We ran r²SCAN+rVV10 on P3221 SiO2(10-10) on P42/mnm MoO2(100) (remark: this method missed its lab check) and found that its ion-clamped dielectric constant of the film perpendicular to its plane is 2.43.